Calculated properties

orthorhombic InSb3S6 (Cmc2_1, orthorhombic), two-dimensional structure, 1L | r2SCAN+D3(BJ) (remark: doubtful: two programs disagree under rVV10) | hole mass (harmonic mean over directions) 1.469 m_e
TaV3Se10 (Pm) | r2SCAN+D3(BJ) | hole mass (harmonic mean over directions) 0.760 m_e | energy of mixing from V2Se5 and Ta2Se5 in the Pmmn structure 4.370 meV/atom
orthorhombic BSe (Fmm2, orthorhombic), two-dimensional structure, 2 layers thick | r2SCAN+D3(BJ) (remark: doubtful: the cell may not be fully relaxed) | hole mass (harmonic mean over directions) 7.692 m_e
Al2SeSTe (Cc) | PBEsol (remark: doubtful) | hole mass (harmonic mean over directions) 1.768 m_e
monoclinic CdPSe2S (C2/m, monoclinic), two-dimensional structure, 1L | rVV10 | hole mass (harmonic mean over directions) 0.568 m_e
Cs2TlH3F6 (C2/m) | rev-vdW-DF2 (remark: doubtful) | hole mass (harmonic mean over directions) 4.343 m_e
Pb2GeBr6 (P-31m) | LDA | hole mass (harmonic mean over directions) 0.722 m_e
Ag2SiTe3 (Cmc21) | PBEsol | hole mass (harmonic mean over directions) 0.461 m_e